compound; space group; functional; result
Li4P2O7; P21/c; r²SCAN shifted to the HSE06 gap; "long-wavelength index of refraction 1.53; optical dielectric constant 2.34; n(589 nm) 1.54; double refraction at long wavelengths 0.014; Δn at 589 nm 0.014; Abbe value 85"
orthorhombic InPdRhZn; Pmmm; DFT-r2SCAN; formation energy -0.53 eV per atom
monoclinic I4PbTl2; C2/m; r²SCAN+rVV10 shifted to the HSE06 gap; "refractive index at 589 nm in a direction 6° from the a axis 2.67; refractive index along the b axis at 589 nm 2.76; refractive index at 589 nm nearly normal to the ab plane 2.79"
La4BiSbTe2; P2/m; r²SCAN+rVV10; "magnitude of e²qQ/h at the Sb site 20.2 MHz; highest NQR transition frequency for Sb 6.05 MHz"
triclinic B2FeO4; P-1; r²SCAN+U; cell volume per atom 8.1 Å³/atom
tetragonal Li2OPY; P4/mmm; DFT-r2SCAN; "electric field gradient V_zz at Li -0.35 ×10²¹ V/m²; lithium electric field gradient (EFG) asymmetry parameter 0.17; magnitude of e²qQ/h at the Li site 0.336 MHz; highest NQR transition frequency for Li 0.169 MHz; electric field gradient V_zz at Y -8.16 ×10²¹ V/m²; yttrium electric field gradient (EFG) asymmetry parameter 0.00"
YSi; Pnma; DFT-r2SCAN; "ratio of absorption cross-section to particle volume for a small sphere suspended in water at wavelengths of 400 to 700 nm 13 μm²/μm³; ratio of absorption cross-section to particle volume for a small sphere suspended in water at wavelengths of 700 to 1350 nm 6.8 μm²/μm³"
orthorhombic CoCr2Ni; Pmmm; DFT-r2SCAN; "d ln M/d ln V 2.09; bulk modulus (K) 116 GPa"
rhombohedral As8Se9; R-3m; r²SCAN+rVV10; "bulk/shear modulus ratio 1.58; longitudinal speed of sound 3.65 km s⁻¹; shear-wave speed c_s 2.14 km s⁻¹; mean sound speed 2.37 km s⁻¹; Debye temperature θ_D 248 K; theoretical minimum κ_L 0.54 W/m-K"
orthorhombic Cs2Te; Pnma; r²SCAN+rVV10; first-neighbor distance r(Cs–Te) 3.72 angstrom
tetragonal AuIn2PtSr; P4/nmm; DFT-r2SCAN; "ratio of absorption cross-section to particle volume for a small sphere suspended in water at wavelengths of 400 to 700 nm 29 μm²/μm³; ratio of absorption cross-section to particle volume for a small sphere suspended in water at wavelengths of 700 to 1350 nm 4.4 μm²/μm³"
triclinic C9H10ClNO2; P-1; r²SCAN+rVV10; "m*_DOS (electrons) 7.6 mₑ; effective density of states in the conduction band at 300 K 5.3e+20 cm^-3; energy distance from the lowest conduction band to the next 0.23 eV; hole eff. mass 11 mₑ; m*_DOS,h 8.2 mₑ; effective valence band density of states (300 K) 5.9e+20 cm^-3"
orthorhombic InNb14Sn; Cmmm; DFT-r2SCAN; DOS at the Fermi level (SOC included) 1.04 per eV per atom
MgSnMoO6; P42nm; DFT-r2SCAN; "mean Bader atomic volume of magnesium 4.7 Å^3; mean Bader atomic volume of tin 9.8 Å^3; mean Bader atomic volume of molybdenum 8.4 Å^3; mean Bader atomic volume of oxygen 13.2 Å^3"
rhombohedral Ba2FeO6W; R-3m; r²SCAN+U; "m*_DOS (electrons) 6.6 mₑ; effective density of states in the conduction band at 300 K 4.2e+20 cm^-3; separation between the lowest conduction band and the next one of the same spin 0.00 eV; hole eff. mass 12 mₑ; m*_DOS,h 12 mₑ; effective valence band density of states (300 K) 9.8e+20 cm^-3"
tetragonal As2CaLa2; P4/mbm; r²SCAN+rVV10; "G 40.4 GPa; elastic modulus 99.6 GPa; Poisson's ratio ν 0.23; mass per unit volume 5.63 g/cm³; bulk modulus (K) 62.2 GPa; A^U 0.03"